{"compound": "GaMo2Ti3", "space_group": "No. 65", "method": "r2SCAN meta-GGA", "average interband dielectric loss factor ε″ over the 800–2500 nm band": 47}
{"compound": "TaNiS3", "space_group": "P21/m", "method": "r²SCAN+rVV10", "average interband dielectric loss factor ε″ over the 800–2500 nm band": 15}
{"compound": "PtY5Te4", "space_group": "No. 139", "method": "r²SCAN+rVV10", "average interband dielectric loss factor ε″ over the 800–2500 nm band": 18}
{"compound": "Sc4MnZn3", "space_group": "P4/mmm", "method": "r2SCAN meta-GGA", "average interband dielectric loss factor ε″ over the 800–2500 nm band": 21}
{"compound": "Ca2NbPt3Ge4", "space_group": "P-4m2", "method": "r2SCAN meta-GGA", "average interband dielectric loss factor ε″ over the 800–2500 nm band": 31}
{"compound": "AuAsTe2", "space_group": "P4/mmm", "method": "r²SCAN+rVV10", "average interband dielectric loss factor ε″ over the 800–2500 nm band": 47}
{"compound": "VHfSi", "space_group": "No. 62", "method": "r2SCAN meta-GGA", "average interband dielectric loss factor ε″ over the 800–2500 nm band": 33}
{"compound": "Y3Pt12Ga", "space_group": "P4/mmm", "method": "r2SCAN meta-GGA", "average interband dielectric loss factor ε″ over the 800–2500 nm band": 34}
{"compound": "Sc2Fe3Sn", "space_group": "P63/mmc", "method": "r2SCAN meta-GGA", "average interband dielectric loss factor ε″ over the 800–2500 nm band": 42}
{"compound": "AgCaSi", "space_group": "No. 44", "method": "r2SCAN meta-GGA", "average interband dielectric loss factor ε″ over the 800–2500 nm band": 9.3}
{"compound": "Ru2CaCP", "space_group": "No. 63", "method": "r2SCAN meta-GGA", "average interband dielectric loss factor ε″ over the 800–2500 nm band": 26}
{"compound": "SnRu2P", "space_group": "No. 59", "method": "r2SCAN meta-GGA", "average interband dielectric loss factor ε″ over the 800–2500 nm band": 30}
{"compound": "Ta7B4C4", "space_group": "No. 71", "method": "r2SCAN meta-GGA", "average interband dielectric loss factor ε″ over the 800–2500 nm band": 29}
{"compound": "PdRhLaSbAs", "space_group": "No. 129", "method": "r2SCAN meta-GGA", "average interband dielectric loss factor ε″ over the 800–2500 nm band": 25}
{"compound": "ordered NiSb1.5As0.5", "space_group": "No. 6", "method": "r2SCAN meta-GGA", "average interband dielectric loss factor ε″ over the 800–2500 nm band": 27}
{"compound": "PdAu6Zn", "space_group": "I4/mmm", "method": "r2SCAN meta-GGA", "average interband dielectric loss factor ε″ over the 800–2500 nm band": 14}
{"compound": "Au5Sb", "space_group": "No. 12", "method": "r2SCAN meta-GGA", "average interband dielectric loss factor ε″ over the 800–2500 nm band": 41}
{"compound": "InMgSc", "space_group": "No. 194", "method": "r2SCAN meta-GGA", "average interband dielectric loss factor ε″ over the 800–2500 nm band": 30}
{"compound": "AgPt2B", "space_group": "No. 166", "method": "r2SCAN meta-GGA", "average interband dielectric loss factor ε″ over the 800–2500 nm band": 29}
{"compound": "U2PtC2", "space_group": "I4/mmm", "method": "r2SCAN meta-GGA", "average interband dielectric loss factor ε″ over the 800–2500 nm band": 25}
{"compound": "InAuTi4N2", "space_group": "No. 187", "method": "r2SCAN meta-GGA", "average interband dielectric loss factor ε″ over the 800–2500 nm band": 40}
{"compound": "PdLaO3", "space_group": "No. 167", "method": "r2SCAN meta-GGA", "average interband dielectric loss factor ε″ over the 800–2500 nm band": 5.5}
{"compound": "Zn4La3Si2", "space_group": "No. 12", "method": "r2SCAN meta-GGA", "average interband dielectric loss factor ε″ over the 800–2500 nm band": 27}
{"compound": "InZr4N2", "space_group": "No. 63", "method": "r2SCAN meta-GGA", "average interband dielectric loss factor ε″ over the 800–2500 nm band": 33}
{"compound": "Zn3Mo", "space_group": "No. 65", "method": "r2SCAN meta-GGA", "average interband dielectric loss factor ε″ over the 800–2500 nm band": 36}
{"compound": "CuPt8Pd2", "space_group": "No. 12", "method": "r2SCAN meta-GGA", "average interband dielectric loss factor ε″ over the 800–2500 nm band": 77}
{"compound": "Au7AgBa2", "space_group": "No. 115", "method": "r2SCAN meta-GGA", "average interband dielectric loss factor ε″ over the 800–2500 nm band": 32}
{"compound": "GaIr2", "space_group": "No. 10", "method": "r2SCAN meta-GGA", "average interband dielectric loss factor ε″ over the 800–2500 nm band": 35}
{"compound": "Ga4Ir2Sc", "space_group": "No. 166", "method": "r2SCAN meta-GGA", "average interband dielectric loss factor ε″ over the 800–2500 nm band": 18}
{"compound": "PtIrCa", "space_group": "No. 74", "method": "r2SCAN meta-GGA", "average interband dielectric loss factor ε″ over the 800–2500 nm band": 49}
{"compound": "Ag3Mg2SnS6", "space_group": "C2/m", "method": "r2SCAN meta-GGA", "average interband dielectric loss factor ε″ over the 800–2500 nm band": 2.7}
{"compound": "Ga2Mn5Si", "space_group": "No. 139", "method": "r2SCAN meta-GGA", "average interband dielectric loss factor ε″ over the 800–2500 nm band": 30}